r2SCAN gives a (0 0 1)-oriented CdSb-type zinc monoarsenide surface a surface energy of 0.54 J/m².

r2SCAN gives monoclinic CaNb<sub>4</sub>O<sub>8</sub> (space group No. 8) a ratio of the second-greatest to the greatest of the three principal plasma energies of 0.94, a share of sunlight that a flat surface absorbs of 72 %, a transmittance of daylight through a film 10 nm thick of 66 %, a plasmonic quality −ε1/ε2 at 633 nm of 0.00, a reflectance at 633 nm of 21 % and a contrast of the reflectance between polarisations at 633 nm of 1 points.

r2SCAN gives monoclinic RbBa<sub>3</sub>Ca<sub>12</sub>Nb<sub>16</sub>O<sub>48</sub> (space group No. 6) a bulk modulus of 175 GPa.

r²SCANh predicts that monoclinic Li<sub>2</sub>VO<sub>3</sub> (space group No. 12) has a calculated least direct gap of 2.33 eV, a density of 3.70 g/cm³ and an energy above competing phases of 31 meV/atom.